S at the coincidence interface of Rh(111) with Ti(0001), one solute atom per 1.00 nm², matched at 16:13 surface cells, rotated by 13.9°, Ti strained by 1.6% and 1.6% by r2SCAN meta-GGA (remark: not checked against measurements; an idealized interface, with no sites tried inside the Ti; a lower, rearranged form isn't counted; the conductor would break within itself first) => ΔE_seg at the Ti fracture surface, referenced to the substitutional solute in bulk Rh (< 0 favors segregation) -4.63 eV
gas-phase CO⁺ formation via e⁻ + CoH(CO)2 → CoH(CO) + CO⁺ + 2e⁻ by B2GP-PLYP-D3(BJ)//ωB97X-D3(BJ) (remark: not checked against measurements) => thermochemical onset at 0 K 14.90 eV
Cl-terminated α-cristobalite SiO2(101) (4.9 Cl nm⁻²), etch step (*O)3SiCl + HF(g) → (*O)3SiF + HCl(g) (HF replacing Cl), 1.63 nm² surface cell by HSE06-D3(BJ)//r2SCAN+rVV10 => bottom of the slab's unoccupied states relative to vacuum at the end of the step, with any evolved gas removed -1.57 eV
the gas-phase dissociative electron attachment e⁻ + AsHI → AsH + I⁻ by B2GP-PLYP-D3(BJ)//ωB97X-D3(BJ) (remark: not checked against measurements) => thermochemical onset at 0 K -0.87 eV
an O vacancy with added Cl near the interface of amorphous HfO2 on amorphous InGaZn4O7, 0.6 Å into the amorphous InGaZn4O7 from interface 1 by r2SCAN meta-GGA (remark: one site in one model; a nearby site is lower; a lower state of another sort isn't counted; includes a wider rearrangement of the stack; a lower structure may be missing; not checked against measurements) => energy required to remove the Cl atom to a free atom, with the Fermi level at the VBM of amorphous InGaZn4O7 1.75 eV, binding energy of Cl relative to a free Cl atom (positive if bound), Fermi level at midgap of amorphous InGaZn4O7 2.41 eV, Cl binding energy with EF at the conduction band edge of a-InGaZn4O7 (free-atom reference, positive = bound) 3.07 eV
SiCO glass without hydrogen (carbon content 9 at.%, represented by Si42C10O64), one H2 molecule by transition-state theory on PBE0-D3(BJ) on r2SCAN+rVV10 geometries (remark: not checked against measurements; the glass is a bond-switching model; uncertain by an order of magnitude or more; a real film may be far more permeable) => dilute-gas permeability at 25 °C (log10 of the value in mol/(m s Pa), median of 5 cells) -16.2, dilute-gas permeability at 200 °C (log10 of the value in mol/(m s Pa), median of 5 cells) -15.0, dilute-gas permeability at 400 °C (log10 of the value in mol/(m s Pa), median of 5 cells) -14.4, dilute-gas permeability at 900 °C (log10 of the value in mol/(m s Pa), median of 5 cells) -13.7
SrAg [Pnma], r2SCAN structure, axes b < c < a by LAK + Boltzmann transport with a constant mean free path (remark: the same calculation in r2SCAN missed its lab check) => apparent carrier density 1/(e·abs(⟨RH⟩)) at 295 K 10.2 ×10²² cm⁻³, μ_Hall/ℓ (T = 295 K, MFP ℓ in nm) 0.282 cm²/(V s)
alpha-Al2O3 [R-3c], As on O's site by r2SCAN meta-GGA => arsenic Bader net charge at a total defect charge of +5 1.69 e, arsenic Bader net charge at a total defect charge of +3 0.38 e, arsenic Bader net charge at a total defect charge of +1 -0.96 e, arsenic Bader net charge at a total defect charge of 0 -1.59 e, arsenic Bader net charge at a total defect charge of -1 -2.23 e
gas-phase OH⁺ formation via e⁻ + SbO2(OH) → SbO2 + OH⁺ + 2e⁻ by PBE0-D3(BJ)//ωB97X-D3(BJ) (remark: not checked against measurements) => thermochemical onset at 0 K 15.62 eV
gaseous Zn(O2CH)2, name: bis(formato)zinc by CCSD(T)//ωB97X-D3(BJ) (remark: not checked against measurements) => VIE 11.57 eV, first adiabatic ionization energy (cation relaxes to a rearranged structure) 10.67 eV, adiabatic electron affinity (rearranged anion) 0.61 eV, vertical detachment energy of the rearranged negative ion 2.36 eV
transition structure for gas-phase silyl-group transfer between YCl3 and SiH4 to form Y(SiH3)Cl2 and HCl, on the S = 0 spin surface by ωB97X-D3(BJ) => r_Y–Cl (breaking bond) 2.70 Å, MBO(Y–Cl) for the breaking bond 0.46, r_H–Si (breaking bond) 2.22 Å, MBO(H–Si) for the breaking bond 0.16, r(Y–Si) for the bond being formed 2.91 Å, forming-bond Y-Si Mayer BO 0.72
perovskite SrSnO3, (110) film at +2% biaxial strain, space group Pnma, pseudocubic axes a ≤ b by DFT-LDA (remark: the same calculation in PBEsol on the r2SCAN+rVV10 structure missed its lab check) => ion-clamped dielectric constant in the a direction 4.46, ε^∞_bb 4.46, optical permittivity ε∞ along c 4.47